First-principles data

Within PET-OMat-S (machine-learned potential), TiIrCuAl5 [P3m1] is found to have a Hill-averaged shear modulus GH of 54.56 GPa, a Young's modulus (Voigt–Reuss–Hill average) of 142.2 GPa, an elastic stiffness coefficient c11 of 193.9 GPa, an elastic stiffness coefficient c12 of 88.99 GPa, an elastic stiffness coefficient c13 of 78.35 GPa and an elastic stiffness coefficient c33 of 205.2 GPa.

PbTiAs2O8 [P-3, trigonal] (on the lattice of BaTiAs2O8) was studied in hybrid DFT (HSE06), where its theoretical Eg equals 4.4 eV.

Within r2SCAN+rVV10, Mo5Ru3Ni2 [Cm, monoclinic] (at 10 GPa) is found to have a mean atomic volume of 13 Å3/atom.

Na2PdF3Cl [Amm2, orthorhombic] was studied in DD-r2SCANH, where its theoretical Eg equals 4.0 eV.

HgMg4Se2Te3 [R3m, rhombohedral] (-1.6% uniaxial strain along [11-20]) was studied in DFT (r2SCAN), where its unit cell dimension c equals 54.63 Å, its density ρ equals 4.511 g cm⁻³, its average distance from each atom to its closest neighbor equals 2.691 Å, its distance from mercury to the closest atom in its first coordination shell equals 2.678 Å, its largest Hg–ligand distance in the first coordination shell equals 2.796 Å and its strain averaged over the two transverse directions equals 0.523 %.

Within PET-OMat-S (machine-learned potential), Rb4NiO4 [C2/m, monoclinic] is found to have a Hill-averaged shear modulus GH of 10.46 GPa, a Young's modulus (Voigt–Reuss–Hill average) of 26.79 GPa, a Poisson's ratio (Hill) of 0.281, a polycrystalline P-wave velocity of 2.938 km s⁻¹, an aggregate shear-wave velocity VS of 1.622 km s⁻¹ and a Debye temperature ΘD from the average sound velocity of 193.3 K.

Within DFT (r2SCAN), Mg3ZnHf4Co6 [Pm, monoclinic] is found to have a density ρ of 9.161 g cm⁻³, an average distance from each atom to its closest neighbor of 2.564 Å, a unit cell dimension a of 7.366 Å, a unit-cell parameter b of 4.257 Å, a unit cell dimension c of 7.390 Å and a lattice parameter β (conventional cell) of 109.4 deg.

Within DFT (LDA), AlMnPd6 [P4/mmm, tetragonal] is found to have a net spin moment of 0.5 Bohr magnetons per atom.

Within rMS-RPBEl, Ga4AlN2P3 [R3m, rhombohedral] (at 10 GPa) is found to have a mean atomic volume of 15 Å3/atom.

Within hybrid DFT (HSE06), MgGa2HfO6 [R3, rhombohedral] (-1.5% uniaxial strain along [0001]) is found to have a mean atomic volume of 10 Å3/atom.

Within DFT (r2SCAN), Cu3Au-type TiPt3 (-3% uniaxial strain along [110], other dimensions held) is found to have a total energy per atom referenced to zero strain of 20.82 meV per atom and a uniaxial stress (+ tensile, − compressive) of -15.44 GPa.

PdPt2Si4 [R-3m, rhombohedral] (-2.4% biaxial strain in the (0001) plane) was studied in DFT-PBEsol, where its theoretical Eg equals 0.0 eV.

LuNiZn4 [F-43m, cubic] was studied in DFT (r2SCAN), where its mean atomic volume equals 15 Å3/atom.

Within DFT-PBEsol, Ba2OTe [P4/nmm] (-3% biaxial strain in the (001) plane, other dimensions held) is found to have an absorption edge at α = 10 μm⁻¹ of 2.754 eV, a reflectivity R(λ = 589 nm) of 22.14 %, a real part of the complex refractive index at 589 nm of 2.760, an optical extinction coefficient at a wavelength of 589 nm of 0.201, a real part of the complex refractive index at 193 nm of 1.933 and an optical extinction coefficient at a wavelength of 193 nm of 1.820.

HgZn5Se2Te4 [P3m1] was studied in DFT-PBEsol, where its mean atomic volume equals 27 Å3/atom.

La2Fe17 [R-3m] was studied in DFT (LDA), where its density of states within about 0.4 eV of the Fermi energy equals 1.666 states/eV per atom, its spin polarisation of the electronic states near the Fermi level equals 3.15 % and its highest spin moment of any atom equals 1.990 μB.

In experiments on PbSe (Fm-3m), the formation enthalpy is -102.9 kJ/mol (298 K). Within PET-OMAD-S (machine-learned potential), PbSe [Cmcm, orthorhombic] (remark: doubtful: it includes the strain energy of another functional's geometry) is found to have an E_form of -0.5 eV/atom.

Within rev-vdW-DF2, Hf3Br2Cl4 [P3m1, trigonal] is found to have a theoretical Eg of 0.5 eV.

Within DFT (r2SCAN), MoSi4C5 [R3m, rhombohedral] (-1% biaxial strain in the (0001) plane) is found to have a density of states within about 0.2 eV of the Fermi energy of 0.142 states/eV per atom, a total energy per atom referenced to zero strain of 4.135 meV per atom and a direction-averaged in-plane stress σip (positive for tension) of -6.030 GPa.

Within DFT (r2SCAN), Nb3W4Mo [P4/mmm] (-1% uniaxial strain along [110]) is found to have a reflectivity R(λ = 589 nm) of 57.02 %, a real part of the complex refractive index at 589 nm of 3.294, an optical extinction coefficient at a wavelength of 589 nm of 3.495, a real part of the complex refractive index at 193 nm of 1.068 and an optical extinction coefficient at a wavelength of 193 nm of 3.362.

Ba2Cu2BiAs [P-6m2, hexagonal] (P-6m2 order with 50% unlike pairs) was studied in DFT-PBEsol, where its E_form equals -0.6 eV/atom.

Cs2InCrBr6 [Fm-3m] was studied in DFT-PBEsol (remark: not the ground state), where its harmonic mean of the directional hole effective masses equals 0.410 m₀, its Hill-averaged shear modulus GH equals 9.93 GPa, its Young's modulus (Voigt–Reuss–Hill average) equals 25.75 GPa, its elastic stiffness coefficient c11 equals 47.26 GPa, its elastic stiffness coefficient c12 equals 8.08 GPa and its elastic stiffness coefficient c44 equals 6.07 GPa.

Mg4Sn3GeSb8 [P1, triclinic] was studied in hybrid DFT (HSE06), where its theoretical Eg equals 0.9 eV.

Within DFT (r2SCAN), A15 V3Ge [Pm-3n] is found to have a density of states within about 0.2 eV of the Fermi energy of 1.416 states/eV per atom.